Simulation summary

Q: What does rev-vdW-DF2 give for the reaction Mo(CO)2* → Mo(CO)* + CO* on Mo(110) precovered with 10.7 N per nm² (1.12 nm² cell) (remark: this method missed its lab check on clean surfaces' barriers; the surface itself rearranges; the layer has a lower arrangement that the search missed; the barrier may be too high, as the path starts above the reactants' lowest state; the layer rearranges into a higher form than its reference, and a lower one may exist)?
A: The barrier height from the adsorbed reactant to the transition state is 1.61 eV and the reverse Ea relative to isolated adsorbed products is 2.10 eV.

Task: estimate the r2SCAN+rVV10//rev-vdW-DF2 result for the reaction CH3CH2CH2* → CH3CH2CH* + H* on Si-terminated hexagonal MoSi2(10-11) (remark: the same calculation in rev-vdW-DF2 missed its lab check).
Answer: barrier height from the adsorbed reactant to the transition state 0.82 eV